DFT results

- orthorhombic CsBi2Br7 (Pnma): HSEsol formation energy -1.05 eV/atom
- orthorhombic Tb3Pd4Ge4 (Immm): DFT-PBE volume 19.1 Å³/atom
- ThHfTe5 (P21/m): r2SCAN+rVV10 exfoliation energy 21.6 meV/Å²
- hexagonal Cs3CuO3 (P-62m): a learned potential, on a structure that the potential relaxed and DFT didn't volume by a learned potential, on a structure that it relaxed and DFT didn't 23.84 Å³ per atom, formation energy by a learned potential, on a structure that it relaxed and DFT didn't -1.105 eV per atom, energy above rivals by a learned potential, on a structure that it relaxed and DFT didn't 100 meV per atom
- LiTl2BiF6 (Fm-3m): DFT-r2SCAN calculated band gap 4.36 eV
- trigonal K2Li3In3O7 (P31m): DFT-r2SCAN density 4.78 g/cm³, energy above competing phases 68 meV/atom, cohesive energy 4.05 eV/atom
- orthorhombic Ca5Ni2O8 (Immm): DFT-r2SCAN net magnetic moment 0.00 μB/atom
- Be2PN3 (C2221): DFT-r2SCAN volume 7.8 Å³/atom
- KBiSI2 (P21/m): DFT-HSE06 calculated band gap 2.08 eV
- trigonal Zr4Al2C5 (P-3m1): DFT-r2SCAN shear modulus 145 GPa, Young's modulus 349 GPa
- tetragonal La3LuO4Br4 (P4mm): DFT-HSE06 calculated least direct gap 5.47 eV, density 5.76 g/cm³, energy above competing phases 17 meV/atom
- tetragonal KRu2Si2 (I4/mmm): DFT-PBE formation energy -0.24 eV/atom
- elpasolite Cs2KCoF6: GW (G₀W₀@r2SCAN) calculated band gap 5.71 eV
- hexagonal CeHg2 (P6/mmm): DFT-r2SCAN density 11.98 g/cm³, cohesive energy 2.14 eV/atom
- orthorhombic Ca2ZnBi2 (Pmc2_1): r2SCAN+rVV10 bulk modulus 41 GPa
- Rb(ClO4)He (F-43m): DD-r2SCANH with spin-orbit coupling excess of the least direct gap over the band gap by DD-r2SCANH 0.00 eV
- monoclinic NaAgF4 (C2/m): DFT-r2SCAN calculated least direct gap 2.13 eV
- KCaInAs2 (I-4m2): HSEsol formation energy -0.70 eV/atom
- shandite Co3Sn2S2: DFT-r2SCAN formation energy -0.29 eV/atom
- tetragonal BaLaAgCuO4 (P4mm): DFT-r2SCAN net magnetic moment 0.00 μB/atom
- trigonal CdIBr (P3m1): r2SCAN+rVV10 formation energy -0.86 eV/atom
- MnCuBe2 (Fm-3m): DFT-r2SCAN net magnetic moment 0.86 μB/atom
- K2MgCrF6 (I4/mmm): r2SCAN+U density 3.27 g/cm³, energy above competing phases 29 meV/atom
- orthorhombic Na2PtO3 (Fddd): DFT-HSE06 calculated band gap 3.28 eV